Calculated properties

Within ωB97X-D3(BJ), the gas-phase oxidative addition Ru(acac)2(CO) + N2H4 → Ru(acac)2(NH2)2(CO) (acac: acetylacetonate) is found to have a Hirshfeld atomic charge on ruthenium in reactant 1 of 0.49 e, a length of the N-N bond of the second reactant that undergoes reaction of 1.42 Å, a MBO(N–N) for the reacting bond in the second reactant of 1.08 and a Hirshfeld charge of the reacting N atom in the second reactant of -0.23 e. polar orthorhombic (Pca21) ZrO2 with La on 6.25% of the cation sites and Nb on 6.25% of the cation sites ((001) film at +2% biaxial strain, one quasi-random Zr28La2Nb2O64 cell, lowest unconstrained path found for polarization reversal in 32 formula units) was studied in LDA (remark: not checked against measurements; the path passes a structure below both polar states), where its energy barrier for polarization reversal equals 16.1 meV per formula unit. Gallium-site gold in monoclinic Ga2O3 (charge +1, spin 1/2, on the Ga site with 6 O at a mean 2.00 Å, about C1 symmetry, nucleus: Au with 6 O at 1.99 to 2.25 Å, part of the defect and with the most spin) was studied in DD-PBE0 on HSE06 geometries (remark: transition-metal guests' couplings missed their lab check; the orbital term is left out, and may be large), where its ¹⁹⁷Au Fermi contact term a_iso equals -77.2 MHz and its dipolar part T of the ¹⁹⁷Au hyperfine coupling (A∥ = a_iso + 2T) equals 18.1 MHz. Within PBEsol on HSE06 geometries, a vacancy–indium defect pair (Vac_{Ga}–In_{Ga}) in GaN (charge 0, spin 3/2, about Cs symmetry, nucleus: Ga with 4 N at 1.93 to 1.94 Å, 1.94 Å from the atom with the most spin) is found to have a C_Q(⁶⁹Ga) of 7.19 MHz and a site spin magnetisation (Voronoi-cell integration) of 0.001 electrons. Within rev-vdW-DF2, SiH3N(CH3)2 on Br-covered, Si-terminated TiSi2(111) (C54 phase, Br coverage 8.8 nm⁻²) (1.36 nm² cell) (remark: the surface itself rearranges; an adsorbed state may be short-lived; it may split as it lands; the layer has a lower arrangement that the search missed; may include a further rebuilding of the surface; the layer is metastable) is found to have a C–N bond length in the adsorbate of 1.46 Å, a N–Si bond length in the adsorbate of 1.74 Å and a longest intra-adsorbate Si-H bond length of 1.50 Å. Within ωB97M-V//r2SCAN+rVV10, TaCl5 on bare wurtzite-structured ZnO(10-10) (coverage 0.75 per nm², intact) (remark: not checked against measurements; at best metastable, as a reacted form is lower in r2SCAN+rVV10; a bond of the surface opens) is found to have a binding energy to the surface (negative if bound) of -4.20 eV. Bismuth diffusion via vacancies in Al (Fm-3m) (on Al's site, paired with a vacancy of Al) was studied in optB86b-vdW on r2SCAN geometries (remark: the same calculation in r2SCAN missed its lab check on differences between solutes), where its intrinsic diffusion activation energy (equilibrium vacancies) equals 0.66 eV and its E_a for diffusion at constant c_v equals 0.14 eV. A phosphorus–magnesium defect pair (P_{C}–Mg_{Si}) in 4H-SiC (4H polytype, charge +2, spin 3/2, on the quasi-cubic site of C and the quasi-cubic site of Si, about C3v symmetry, nucleus: Si with 4 C at 1.85 to 1.93 Å, 1.89 Å from the atom with the most spin, mean of 3 alike) was studied in r2SCAN on HSE06 geometries, where its site spin magnetisation (Voronoi-cell integration) equals 0.010 electrons. Within r2SCAN, an H atom (of a hydroxyl; nearest O at 1.008 and 1.65 Å; its O has Zn at 1.98 Å (which has 4 O), Zn at 2.02 Å (4 O), Zn at 2.03 Å (4 O)) at interstitial H (charge +1; as a hydroxyl; nearest metals Zn at 2.4 Å, Zn at 2.5 Å, Zn at 2.5 Å, Zn at 2.6 Å and Zn at 2.6 Å) in amorphous Ga-Zn oxide (Ga:Zn = 1:5) (remark: such values missed their lab check, which had only other elements; a learned potential made the glass) is found to have a C_Q(²H) of 0.174 MHz and an EFG asymmetry parameter η of 0.03. A Ga atom (bonded to 5 O at 1.87 to 2.02 Å) in In-Ga-O in the amorphous phase (In:Ga at. ratio 3:1) (defect-free, quenched sample 6) was studied in r2SCAN (remark: such values missed their lab check; a learned potential made the glass), where its C_Q(⁷¹Ga) equals -14.2 MHz and its EFG asymmetry parameter η equals 0.71. Within r2SCAN on r2SCAN+rVV10 geometries, a surface Mo atom (bonded to 10 Mo, and to O of the adsorbate; 0.1 Å above the adsorbate-free surface's top heavy atom; one of 2 alike) beside intact adsorbed Cr(CO)6 on uncovered (110) face of molybdenum (coverage 0.89 per nm²) is found to have a Bader charge on Mo in the ground state of 0.22 e and a Bader charge of Mo with the core hole (hole charge included) of -0.20 e. Germanium-site platinum in rutile GeO2 (P42/mnm) (in its lowest form at each charge) was studied in HSE06 (remark: the supercell may bias an open shell's anisotropy; not checked against measurements), where its gradient of formation energy against tensile biaxial strain, (001) plane, charge +1, p-type limit (E_F at VBM) equals -25 meV/% and its dE^f/dε under [100] uniaxial tension, charge state +1, E_F = E_V equals -7 meV/%. Within r2SCAN, Al on Si's site next to Si on Hf's site in HfSiO4 (I41/amd) (in its lowest form at each charge) (remark: not checked against measurements) is found to have a charge-state transition level (2−/−) referenced to the VBM of 4.70 eV, a ∂(ε(-1/-2) − E_VBM)/∂P of 72 meV/GPa and a shift per unit pressure of the (-1/-2) trap depth measured from the conduction band edge, E_C − E_T of -48 meV/GPa. a Pt adatom on Au(111) was studied in RPBE (remark: the same calculation in r2SCAN+rVV10 missed its lab check on metal adatoms), where its adsorption energy relative to the free atom (negative = bound) equals -3.318 eV. A vacancy–carbon defect pair (Vac_{O}–C_{O}) in ferroelectric orthorhombic HfO2 (charge +1, spin 1/2, on the O site with 4 Hf at a mean 2.18 Å and the O site with 4 Hf at a mean 2.18 Å, about C1 symmetry, nucleus: Hf with 6 O at 1.99 to 2.84 Å and 1 C at 2.15 Å, 2.15 Å from the atom with the most spin) was studied in r2SCAN on HSE06 geometries (remark: this charge is never the stable one; the electron may be partly the host's own; the isotropic part lacks core polarization), where its ¹⁷⁷Hf Fermi contact hyperfine interaction equals -20.1 MHz and its ¹⁷⁷Hf anisotropic hyperfine parameter b (A∥ = a + 2b) equals -0.62 MHz. An O atom (bonded to 3 In and 1 Ga; to 2 In and 1 Ga without the defect; 3.25 Å from the defect) at an O vacancy holding one H (charge -1; as H on metal; the missing O was bonded to 2 In and 1 Ga; nearest metals Ga at 1.6 Å, In at 1.9 Å, In at 2.4 Å, In at 3.1 Å and Ga at 3.1 Å) in amorphous In-Ga oxide (In:Ga = 2:1) was studied in LAK on r2SCAN geometries (remark: such values missed their lab check; a learned potential made the glass; metals trap two of the electrons, and in HSE06 such forms are almost never as stable as charge +1), where its C_Q(¹⁷O) equals 2.84 MHz. Within r2SCAN + Landauer transport, Mg at the Σ5 CSL twist boundary on the (001) plane of fcc Rh (substituting for Rh, 2.77 solute atoms per nm²) (remark: this method missed its lab check on pure metals' clean boundaries; may not be converged) is found to have a Δγ_GB (specific resistance change from the clean GB) of 0.133 fΩ m², an AR of 0.531 fΩ m², an average probability of electron reflection of 55.8 % and a specific Landauer conductance (per unit area) of 1.052 ×10¹⁵ S/m². Si-substituted Hf0.75Zr0.25O2 with the tetragonal P42/nmc structure and an Si cation fraction of 3.12% (stress-free, one quasi-random Hf23Zr8SiO64 cell) was studied in r2SCAN+rVV10 (remark: not checked against measurements; the tetragonal cell is distorted, and is tetragonal only on average; the atoms moved further after the cell was relaxed, which leaves some stress), where its Hill-averaged bulk modulus equals 196 GPa and its shear modulus G (VRH) equals 57 GPa. The reaction Si2H5* → SiH2* + SiH3* (decomposition of an adsorbed fragment; the group's SiH3 moves to a surface Ge atom that is three or more bonds from its site, and its Si atom bonds to a surface Ge atom that is two bonds from its site) at the two atoms of one dimer (Ge-Si2H5 and Ge-H) on otherwise clean Ge(001)-(2×1) surface (2.56 nm² cell) was studied in rev-vdW-DF2//r2SCAN+rVV10 (remark: not checked against measurements; a state with two lone dangling bonds may have a lower, spin-polarized form; other bonds change too; the reference surface relaxed to a lower form), where its reaction energy ΔE equals 0.46 eV. Within vdW-DF2, H2 adsorbate on the clean (111) surface of palladium (coverage 0.95 per nm², reacted: split into 2 × H (on Pd), 1 H-H bond opened) (remark: the same calculation in r2SCAN+rVV10 missed its lab check; other products may be lower) is found to have a reactive adsorption energy from the gas (negative if exothermic) of -0.54 eV. Ni(iPr-amd)2* -> Ni(CH3CH(CH2)NC(CH3)NCH(CH3)CH3)(iPr-amd)* + H* on NiAl(110) (Al/Ni termination) precovered with 3.0 C2H5 per nm² (1.64 nm² cell, iPr-amd: N,N'-diisopropylacetamidinate) was studied in rev-vdW-DF2 (remark: this method missed its lab check on clean surfaces' barriers; the surface itself rearranges), where its activation barrier relative to the adsorbed reactant equals 1.50 eV. Within r2SCAN, interstitial Cl in amorphous In-Ga oxide (In:Ga = 1:2) (charge -1, as a chloride ion, with Cl bonded to In at 2.56 Å, In at 2.56 Å, In at 2.73 Å) (remark: a learned potential made the glass) is found to have a highest harmonic wavenumber of the defect with the host atoms frozen of 260 cm⁻¹ and a net charge on that Cl (Bader partitioning) of -0.66 e. the gas-phase abstraction Mo(PhMe)2 + OH → Mo(cyclo[C(CH2)CHCHCHCHCH])(PhMe) + H2O was studied in ωB97X-D3(BJ), where its ΔS of reaction at 1 bar and 298 K equals 24.0 J/(mol K) and its zero-point energy difference (products minus reactants) equals 0.6 kJ/mol. the step AlCl* + H* ⟶ HCl* + Al* on the mixed Al/Ru-terminated RuAl(110) slab was studied in r2SCAN+rVV10//rev-vdW-DF2 (remark: the same calculation in rev-vdW-DF2 missed its lab check; the path's real top is probably higher; only an estimate, as no saddle converged; the slab's lower magnetic state isn't used), where its transition-state energy relative to the separately adsorbed reactants equals 2.64 eV.